DFT results

AsGa6N2P2Sb in P1; PET-MAD-S 1.6 (machine-learned potential); bulk modulus 89 GPa
InLuN2 in I41/amd; PET-OMAD-S (machine-learned potential); bulk modulus 148 GPa
RhSi2V5 in P-4m2; DFT-PBEsol; bulk modulus 224 GPa
Mg2Zr2Ga in I4/mmm; DFT-PBEsol; bulk modulus 70 GPa
V5Sn in Cmmm; DFT-PBEsol; bulk modulus 182 GPa
Ba2Mg2OP2 in P63/mmc; PET-OMat-S (machine-learned potential); bulk modulus 53 GPa
Mg2PdPt in P4/mmm; HSE12s; bulk modulus 115 GPa
Al2AsInP2 in Imm2; DFT-PBEsol; bulk modulus 75 GPa
Sc2O2S (scandium oxysulfide) in P-3m1; N12; bulk modulus 151 GPa
Mg3Se2Te2Zn in Amm2; DFT-PBEsol; bulk modulus 44 GPa
AlAs4GaIn4P2 in Cm; DFT-PBEsol; bulk modulus 63 GPa
L12 PdPt3; EAM (force field); bulk modulus 284 GPa
As2B2In3P3 in Imm2; MACE-MPA-0 (machine-learned potential); bulk modulus 72 GPa
CuHfSc4 in P4/mmm; DFT-PBEsol; bulk modulus 70 GPa
CdHgSe3TeZn2 in P1; PET-MAD-S 1.6 (machine-learned potential); bulk modulus 50 GPa
IrPtSi2Zr2 in Pmn21; PET-OMAD-S (machine-learned potential); bulk modulus 186 GPa